Calculated properties

1. Zn3InGaN4 [C2, No. 5]: r2SCAN magnetic moment per atom 0.00 Bohr magnetons per atom
2. Sr5VSb4 [P1, No. 1]: r2SCAN volume 33.5 Å³/atom